First-principles data

Q: What does HSE06 give for a K interstitial in ordered Hf₀.₅Zr₀.₅O₂ in P2₁ (an ordered alloy) (remark: a lower state may be missing; the carriers may be the host's own; this method missed its lab check on levels)?
A: The emission width at 300 K (hole capture at charge 0) is 0.70 eV.

Q: What does HSE06 give for Pt on Al's site in InAl3As4 in P-43m (an ordered alloy)?
A: The emission width at 300 K (electron capture at charge 0) is 0.23 eV.

Q: What does HSE06 give for W at the Ge position in ordered GeSe₀.₇₅S₀.₂₅ in P1̄ (an ordered alloy, on the 2i site with 1 S + 2 Se neighbours at a mean 2.53 Å)?
A: The emission width at 300 K (hole capture at charge 0) is 0.30 eV.

Q: What does DD-RSH-CAM give for Ir at the Sn position in Zn₂SnO₄ in P4₁22?
A: The emission width at 300 K (hole capture at charge 0) is 0.61 eV.

Task: estimate the DD-RSH-CAM result for Pb at the Al position in ordered Ga₀.₁₂₅Al₀.₈₇₅N in Cm (an ordered alloy, on the 2a site with 4 N neighbours at a mean 1.90 Å) (remark: a charge may not be stable; this method missed its lab check on levels).
Answer: emission width at 300 K (hole capture at charge 0) 0.64 eV

Q: What does HSE06 give for Rh at the Y position in yttrium aluminum garnet (Y₃Al₅O₁₂)?
A: The emission width at 300 K (electron capture at charge 0) is 0.81 eV.

Q: What does HSE06 give for Sn at the Zn position in ordered Mg₀.₅Zn₀.₅O in Pmc2₁ (an ordered alloy) (remark: a charge may not be stable)?
A: The emission width at 300 K (hole capture at charge +1) is 0.66 eV.

Q: What does DD-RSH-CAM give for Ti at the Cd position in ordered Mg₀.₇₅Cd₀.₂₅Te in P4̄3m (an ordered alloy) (remark: this method missed its lab check on levels)?
A: The emission width at 300 K (electron capture at charge +1) is 0.32 eV.

Task: estimate the HSE06 result for Bi at the S position in zinc blende ZnS in F4̄3m (remark: not checked against measurements).
Answer: emission width at 300 K (hole capture at charge -1) 0.35 eV

Q: What does HSE06 give for a Mo interstitial in Si₂CN₄ in Aea2 (remark: a lower state may be missing; this method missed its lab check on levels)?
A: The emission width at 300 K (electron capture at charge +1) is 0.69 eV.

Q: What does HSE06 give for Mo at the Zr position in monoclinic ZrO₂ in P2₁/c?
A: The emission width at 300 K (hole capture at charge 0) is 0.68 eV.

Q: What does DD-RSH-CAM give for Cr at the Zn position in ordered Mg₀.₅Zn₀.₅Se in P4̄m2 (an ordered alloy) (remark: this method missed its lab check on levels)?
A: The emission width at 300 K (electron capture at charge +1) is 0.40 eV.

Task: estimate the HSE06 result for Pt at the Ga position in GaP.
Answer: emission width at 300 K (electron capture at charge 0) 0.22 eV

Q: What does DD-RSH-CAM give for Cr at the Al position in ordered Ga₀.₂₅Al₀.₇₅P in P4̄3m (an ordered alloy) (remark: this method missed its lab check on levels)?
A: The emission width at 300 K (electron capture at charge 0) is 0.29 eV.